Crystal	Space group	System	Theory	Remark	Result
tetragonal P42/nmc Hf0.5Zr0.5O2 with Nb substituting 12.5% of the cation sites and N substituting 6.25% of the anion sites	-	relaxed lattice parameters and positions (zero stress), one Hf14Zr14Nb4O60N4 SQS, no configurational averaging	r2SCAN+rVV10	not checked against measurements	mean electronic dielectric constant 5.28
gas-phase dissociative ionization e⁻ + SnH3(OMe) → SnH3 + OCH3⁺ (rearranged) + 2 e⁻	-	-	r2SCAN-D4//ωB97X-D3(BJ)	not checked against measurements	thermochemical threshold E_th(0 K) 10.46 eV
CaTl3	Pm-3m	cell and coordinates from the r²SCAN meta-GGA	LAK + Boltzmann transport with a constant mean free path	the same calculation in r2SCAN missed its lab check	295 K ordinary Hall coeff. (low field, − for electrons, + for holes) -1.30 ×10⁻¹⁰ m³/C
Si0.5Ge0.5(100)-(2×1), with one Cl on each dimer atom, after adsorbing 13.1 O per nm²	-	reaction H2O(g) → O(surface) + H2(g), 1.23 nm² cell	rev-vdW-DF2//r2SCAN+rVV10	r2SCAN+rVV10 missed its lab check on metals; a rebuilt layer, which a real surface needn't reach; one random arrangement of the alloy	mean energy of reaction for building up this coverage from zero -1.29 eV
bare Ru(0001)	-	reaction [C3H7O]* + HfCp(NMe2)3 → NMe2* + [C3H7O]Hf(C5H5)(NMe2)2 (HfCp(NMe2)3 = (cyclopentadienyl)tris(dimethylamido)hafnium) at a full inhibitor layer of isopropanol (bound by iPrOH → C3H7O* + ½ H2; 3.8 per nm²), 1.57 nm² cell	rev-vdW-DF2//r2SCAN+rVV10	not checked against measurements; an unconfirmed saddle	ΔE‡ relative to the separated reactants 1.34 eV; reaction barrier from the adsorbed state 1.88 eV
gas-phase ion-pair formation e⁻ + IrCp(C2H4)(CO) → IrCp(C2H4)⁻ + CO⁺ + e⁻	-	-	ωB97M-V//ωB97X-D3(BJ)	not checked against measurements	thermochemical threshold E_th(0 K) 15.79 eV
the reaction Al(C2H5)Cl2* → Al(C2H5)Cl* + Cl* on Al-terminated Al3Ti(110)	-	-	harmonic transition-state theory on r2SCAN+rVV10//rev-vdW-DF2	the same calculation in rev-vdW-DF2 missed its lab check on barriers	log10 of the forward rate constant in s⁻¹ at 200 °C 10.4; log10 of the forward rate constant in s⁻¹ at 300 °C 10.8; log10 of the forward rate constant in s⁻¹ at 400 °C 11.1; 300 °C reverse rate constant per site at unit coverages, log10(k/s⁻¹) 12.3; log10 of the reactive sticking coefficient at 300 °C 0.0
gaseous CH3C(N)NC(CH3)3	-	-	ωB97M-V//ωB97X-D3(BJ)	not checked against measurements	IP_ad (cation rearranges during geometry optimization) 5.73 eV
aqueous cleavage of the Si-N bond of Si(NHSiH3)2F-NHSiH3 (a cluster model of silicon nitride) by HO2⁻ (keeping its O-O bond)	-	3 additional explicit H₂O, etchant at 1 mol L⁻¹, associative reaction path	PBE0-D3(BJ)/SMD//B3LYP-D4	this method missed its lab check; the change with temperature is unreliable; ωB97M-V's Si-N barriers are far below those from measured etch rates	log10 of the pseudo-first-order Eyring rate constant per bond in s⁻¹ at 80 °C and 1 mol/L etchant 6.1
wurtzite AlN carrying Mg on the cation sublattice at 4.17% site occupancy and O on the anion sublattice at 4.17% site occupancy	-	relaxed lattice parameters and positions (zero stress), one Al46Mg2N46O2 SQS, no configurational averaging	HSE	this method missed its lab check	calculated band gap (counting any defect levels) 5.3 eV
CoSi2	Fm-3m	freestanding 1.64-nm-diameter nanowire oriented along the [100] direction, longitudinal transport at 300 K, one 90-atom Co30Si60 unit per period	RPBE on rescaled r2SCAN geometries	not checked against measurements; partly reconstructed from the ideal cut; the k-mesh may miscount a channel	Sharvin conductance 7.00 G₀; ballistic conductance normalised to cross-sectional area 0.249 ×10¹⁵ S/m²; specific ballistic conductance (G/A) divided by its bulk value 0.317; bulk-normalized conductivity (CRTA, same τ as bulk) 0.0970
HfZrO4	Pc	(F_O–C_O) defect complex, polar orthorhombic phase, Hf and Zr in alternate (001) planes, charge -3, on the O site with 2 Hf at 2.12 to 2.24 Å and 2 Zr at 2.15 to 2.26 Å and the O site with 2 Hf at 2.04 to 2.13 Å and 1 Zr at 2.17 Å, atom: F with 2 Hf at 2.13 to 2.43 Å, 1 Zr at 2.14 Å and 6 O at 2.41 to 2.73 Å, part of the defect	r2SCAN ΔSCF	such values missed their lab check, which had only other elements	ΔE_B(F 1s) relative to F_O (q = +1) -0.76 eV; initial-state contribution to the F 1s core-level shift relative to substitutional F on the O site in charge state +1 -0.76 eV; F 1s XPS shift due to final-state effects (referenced to fluorine substituting for oxygen in the +1 charge state) 0.00 eV
H3PO4-facilitated reaction of water with Si(SiH3)F2-SiH3 (a silicon cluster model) that breaks the Si–Si bond in aqueous solution	-	3 additional explicit H₂O, etchant at 1 mol L⁻¹, associative reaction path	ωB97M-V/SMD//B3LYP-D4	this method missed its lab check	relative electronic energy of the pre-reactive complex (separated reactants set to zero) -43.1 kJ/mol; electronic energy of the first transition state (Si–O bond formation with hydrogen transfer) with respect to the isolated reactants 4.5 kJ/mol; ΔE_elec of the intermediate (adduct) vs. separated reactants -29.1 kJ/mol; electronic energy of the second transition state relative to the separated reactants (Si-Si breaks and 2 H transfers) 36.5 kJ/mol; ΔE_el(separated reactants → product complex) -149.0 kJ/mol
aluminum- and germanium-doped Pca2_1 ZrO2 with the two dopants on 12.5% and 6.25% of the cation sites respectively and 3.12% of the O sites vacant for charge compensation	-	at zero stress, single quasirandom Zr26Al4Ge2O62 supercell without domain walls, tensor axes: 1 long axis, 3 along P (P = 0 in fluorite)	r2SCAN+rVV10	not checked against measurements; the polar phase is strongly distorted	piezoelectric strain coefficient d33,f of a laterally clamped film, along c -8.37 pm/V
first intermediate in the aqueous cleavage of the Si-N bond of Si(NH2)2F-NHSiH3 (a cluster model of silicon nitride) by HF2⁻ with NH4⁺	-	3 further explicit waters, etchant at 1 mol/L, its parts already together, associative path; at this point: adduct	B3LYP-D4/C-PCM	-	Si–N distance to the leaving group 1.723 angstrom
wurtzite AlN co-doped with Mg (8.33% of cation sites) and Sn (8.33% of cation sites)	-	relaxed lattice parameters and positions (zero stress), one Al40Mg4Sn4N48 SQS, no configurational averaging	LDA	not checked against measurements	a lattice parameter 3.141 angstrom; c lattice parameter 5.016 angstrom
clean Si(001)-2×1, strained by −3.0% in its plane	-	reaction SiH3CH3(g) → SiH2CH3* + H* (dissociative adsorption) at the two atoms of one dimer (bare Si and bare Si), 2.22 nm² cell	transition-state theory on r2SCAN+rVV10	this method missed its lab check on barriers	log10 of the reaction rate per free site in s⁻¹ from the gas at 1 Torr and 400 °C 3.4; log10 of the reaction rate per free site in s⁻¹ from the gas at 1 Torr and 600 °C 3.1; log10 of the reaction rate per free site in s⁻¹ from the gas at 1 Torr and 800 °C 3.0; log10 of the reaction rate per free site in s⁻¹ from the gas at 1 Torr and 1000 °C 2.9; log10 k (s⁻¹) for barrier crossing from the adsorbed state, 400 °C 10.0; log10 k (s⁻¹) for barrier crossing from the adsorbed state, 600 °C 10.5
hcp Co	P63/mmc	interstitial C, in the lowest form on its migration path	RPBE	this method missed its lab check	relaxation volume ΔV_rel 7.1 Å³
amorphous Si3N4 with 4.3 NH2 and 4.3 NH per 100 Å² of surface	-	reaction C2F3O2* + H2O → CF3COOH + OH* at a full inhibitor layer of CF3COOH (bound by CF3COOH + NH2* → C2O2F3* + NH3; 3.4 per nm²), 1.16 nm² surface unit cell	HSE06-D3(BJ)//r2SCAN+rVV10	r2SCAN+rVV10 missed its lab check on layers' densities and losses; its edge-sharing tetrahedra may be unusually reactive; one patch of a glass that a learned potential made; the slab has a lower form	reaction energy to the adsorbed products, relative to the separated reactants -0.79 eV; ΔE_r for non-interacting reactants going to non-interacting products -0.04 eV; energy required to desorb the gaseous product 0.75 eV
hydrolytic scission of the Si–N linkage of Si(NH2)3-NH2, a molecular model of silicon nitride, facilitated by 1,2-diaminoethane in aqueous medium	-	3 additional explicit H₂O, etchant at 1 mol L⁻¹, associative reaction path	ωB97M-V/SMD//B3LYP-D4	this method missed its lab check	ΔG_RC relative to isolated reactants (T = 25 °C) 13.4 kJ/mol; Gibbs free energy of the first transition state (Si-O bond formation and H transfer) relative to the separated reactants at 25 °C 60.7 kJ/mol; Gibbs free energy of the first intermediate (adduct) relative to the separated reactants at 25 °C 60.6 kJ/mol; ΔG(separated reactants → TS2) at 25 °C (H transfer) 60.8 kJ/mol; ΔG(separated reactants → adduct Int2) at 25 °C 8.2 kJ/mol; ΔG(TS3, Si–N cleavage) vs. separated reactants at 25 °C 12.2 kJ/mol
amorphous oxide with a metal composition of In:Ga:Zn = 4:2:3	-	Ga atom (bonded to 4 O; 3.24 Å from the defect) at an O vacancy (charge +2; the missing O was bonded to 1 In, 1 Ga and 2 Zn; nearest metals Zn at 2.3 Å, Zn at 2.3 Å, Ga at 2.9 Å, Ga at 3.2 Å and In at 3.7 Å)	r²SCAN	such values missed their lab check; a learned potential made the glass; includes a lasting rearrangement of the glass	quadrupole interaction constant C_Q of the ⁷¹Ga nucleus 23.3 MHz; η_Q 0.52
monoclinic HfO2	P21/c	point defect Mo_Hf, spin magnetic moments of 1 and 2 μB in charge states +1 and 0, respectively	r²SCAN	such values missed their lab check	emission FWHM at 0 K for electron capture in charge state +1 0.54 eV
amorphous InGaZnO4	-	metal with a share of the trapped electrons at interstitial H (charge -1; with two electrons trapped on metals)	r²SCAN	such values missed their lab check, which had only other elements; a learned potential made the glass; some sites may ionize in a larger cell; some sites aren't minima in HSE06; most sites include a lasting rearrangement of the glass; most sites are probably less stable than at charge +1	mean magnitude of the ¹¹⁵In quadrupolar coupling constant C_Q over the 32 sites coordinated by 4 O 268 MHz; mean magnitude of the ¹¹⁵In quadrupolar coupling constant C_Q over the 14 sites coordinated by 5 O 208 MHz
ZnO (P63mc) with F on 2.78% of the O sites (1.2×10²¹ cm⁻³)	-	periodic array of neutral dopants, at the undoped r2SCAN lattice, no spin-orbit coupling	TASK on r2SCAN geometries	the same calculation in HSE06 missed its lab check	calculated energy gap change of the dopant-free host with an equal number of excess electrons in a homogeneous neutralizing background -0.068 eV; optical bandgap increase of the undoped host with as many excess electrons in a homogeneous neutralizing background 1.225 eV; electron optical effective mass (undoped host, same electron concentration, jellium background) 0.458 m0; unscreened ω_p of the jellium-compensated pristine host at equal electron concentration 1.88 eV